Simulation summary

Crystal	Case	Theory	Remark	Estimated outward kinetic energy of the ejected ZnF after a recoil of 8.314 eV [eV]	Estimated outward kinetic energy of the ejected ZnF after a recoil of 9.067 eV [eV]
initially bare wurtzite ZnO(10-10), then modified (O replaced by 2 F: 0.7 per nm²)	recoil ejection of ZnF from the surface, kick along the outward normal to the group ZnF as a whole with ligands that it shared with its neighbours, which has 2 Zn-O, 1 Zn-F and 1 F-Zn bonds to the surface and whose Zn lies 1.36 Å below the highest atom, 1.34 nm² cell at 0 K	r2SCAN molecular dynamics	not checked against measurements	0.48	1.29